Simulation summary

formula, symmetry, case, functional, remark, result
ScAl, Pm-3m, "Ir on Al's site, rich limits set by the pure elements or spontaneous vacancies, ignoring other compounds", optB86b-vdW on r2SCAN geometries, not checked against measurements, "defect formation energy of dissolved Ir, Sc-rich chemical potentials, bulk Ir reference -2.11 eV; defect formation energy of dissolved Ir, Al-rich chemical potentials, bulk Ir reference -1.16 eV"
the reaction cyclo[CCHCHCHCH]* → CHCHCHCHC* on Si-terminated hexagonal MoSi2(10-11), -, -, harmonic transition-state theory on RPBE//rev-vdW-DF2, -, "log10 kf(200 °C) in s⁻¹ -0.7; log10 kf(300 °C) in s⁻¹ 1.7; log10 kf(400 °C) in s⁻¹ 3.4; log10(k_−1/s⁻¹), reverse step, T = 300 °C -0.3"
bare monoclinic ZrO2(-111), -, "Si atom (bonded to 2 H and 2 Cl, and to O of the surface) of intact adsorbed SiH2Cl2, coverage 0.75 per nm²", HSE06 ΔSCF on r2SCAN+rVV10 geometries, "its lab check passed, but had no case like this; at best metastable, as a reacted form is lower", "Si 2p3/2 core ionization energy (relative to the vacuum level of the surface with no adsorbate, calibrated using one experimental peak) 107.04 eV"
"interstitial Pt impurity in hydrogenated silicon carbonitride dielectric (amorphous SiCN:H, [H] = 39 at.%)", -, "charge +1, Fermi level at mid-gap, mean over cells' lowest sites", PBEsol on r2SCAN geometries, not checked against measurements; the glass is a bond-switching model, solution energy relative to bulk Pt 2.49 eV; solution energy relative to an isolated Pt atom -3.92 eV
HfC, Fm-3m, "Ta migration by the vacancy mechanism, on Hf's site, paired with a vacancy of Hf, rich limits set by the pure elements or spontaneous vacancies, ignoring other compounds", PBEsol on r2SCAN geometries, the same calculation in r2SCAN missed its lab check; diffusion in real samples may be far faster, "activation energy of diffusion with equilibrium vacancies, Hf-rich 14.47 eV; activation energy of diffusion with equilibrium vacancies, C-rich 13.25 eV"
pristine anatase TiO2(101), -, "ordered monolayer of the phosphonic acid C6H6F9O3P (R-PO(OH)2 → RPO3H* + H*, R = 1H,1H,2H,2H-perfluorohexyl, H* on a surface anion)", optB88-vdW on rev-vdW-DF2 geometries, "not checked against measurements; a small difference, which magnifies errors", "incremental reaction energy per added molecule (2.07 → 2.58 nm⁻², negative if exothermic) -3.4 eV; incremental reaction energy per added molecule (2.58 → 3.45 nm⁻², negative if exothermic) -2.9 eV"
P, Cmce, "black-phosphorus-type structure, axes a < c < b, in tension along [001], other stresses relaxed", rev-vdW-DF2, -, true stress at 30% tensile strain 7.45 GPa; true stress at 32.5% tensile strain 7.37 GPa; true stress at 35% tensile strain 6.99 GPa
a Ge dangling bond (backed by two Si and one Ge) near the interface of SiO2 on relaxed Si0.25Ge0.75(001), -, "0.9 Å into the Si0.25Ge0.75 from interface 1, total charge 0, reaction: Ge• + HF → Ge-F + H", RPBE, "one path at one site in one model; the released atom ends up bonded, not free; an end point may not be fully relaxed; not checked against measurements", EIS relative to neutral DB + HF(g) 0.16 eV; energy of the transition state with respect to the neutral dangling bond plus free HF 1.29 eV
amorphous In-Ga mixed oxide with a molar In-to-Ga ratio of 1:2, -, "O atom (bonded to 3 Ga; 3.09 Å from the defect) at interstitial H (charge +1; as a hydroxyl; nearest metals Ga at 2.3 Å, Ga at 2.7 Å, In at 2.7 Å, Ga at 2.8 Å and Ga at 2.9 Å)", HSE06 on r2SCAN geometries, such values missed their lab check; a learned potential made the glass; includes a lasting rearrangement of the glass, ¹⁷O quadrupole coupling C_Q (eQV_zz/h) 5.98 MHz
Si2Cl6 adsorbed on Si-terminated CoSi2(111) precovered with 3.6 CO per nm², -, 1.12 nm² cell, rev-vdW-DF2, this method missed its lab check on clean surfaces, ΔE_ads (negative for stable adsorption) -0.61 eV; adsorption energy difference from the bare surface (positive if weaker) -0.12 eV
SiH3Cl adsorbed on Ni/Si-terminated NiSi(111) precovered with 1.9 (EtCp) per nm², -, 1.54 nm² cell, optB88-vdW//rev-vdW-DF2, the same calculation in rev-vdW-DF2 missed its lab check on clean surfaces; an adsorbed state may be short-lived; the clean surface's cell may differ in width; it binds differently on the clean surface, adsorption energy difference from the bare surface (positive if weaker) -0.08 eV
silyl-transfer reaction CrO2Cl2 + Si2Cl6 → CrO2(SiCl3)Cl + SiCl4 in the gas phase, -, -, PBE0-D3(BJ)//ωB97X-D3(BJ), "not checked against measurements; a species has a lower, rearranged form", enthalpy change from reactants to products at 298 K -34.1 kJ mol⁻¹
diffusion of the pair of substitutional Cl and a vacancy on Al sites along the coincidence interface of Al3Sc(111) with N-terminated WC-type TaN(0001), -, "matched at 1:4 surface cells, rotated by 0°, TaN strained by -1.6% and -1.6%", RPBE, the same calculation in r2SCAN missed its lab check; an idealized interface; a lower path may exist, "energy barrier to migration along [10-1] 1.33 eV; energy barrier to migration along [-12-1] 1.33 eV; lowest-direction migration energy relative to bulk -0.09 eV; migration barrier in the easiest direction minus the bulk's, plus the segregation energy -1.16 eV"
amorphous In-Zn oxide (In:Zn = 2:1), -, O atom (of those within 4 Å) whose 1s level changes most at an O vacancy (charge 0), LAK on r2SCAN geometries, such values missed their lab check; a learned potential made the glass; some sites may ionize in a larger cell; some sites aren't minima in HSE06; some sites include a lasting rearrangement of the glass, mean abs(C_Q) of ¹⁷O over 5 sites coordinated by 4 In 2.44 MHz
the reaction SiCH3* → CH3* + Si* on Co/Si-terminated CoSi(100) precovered with 6.8 N per nm², -, 1.17 nm² cell, harmonic transition-state theory on optB88-vdW//rev-vdW-DF2, the same calculation in rev-vdW-DF2 missed its lab check on clean surfaces' barriers; the surface itself rearranges; the layer rearranges into a lower form than its reference; the layer has a lower arrangement that the search missed; counts from the reactant's rearranged layer; may include a further rebuilding of the surface, log10 kf(200 °C) in s⁻¹ 1.3; log10 kf(300 °C) in s⁻¹ 3.3; log10 kf(400 °C) in s⁻¹ 4.7
AlN, -, "pair made of a Ga dopant on an Al site and a Hf dopant on an Al site, in its lowest form at each charge", DD-r2SCAN, not checked against measurements, "lowest principal elastic dipole moment at charge +1 and EF = Ev (positive sign: defect expands the lattice) 11.8 eV; intermediate principal component of the defect elastic dipole in charge state +1, Fermi energy at the valence-band maximum, positive for a defect that expands the host 11.9 eV; P_max(q = +1, EF = E_VBM), largest eigenvalue of the elastic dipole tensor (positive = expansion) 15.9 eV"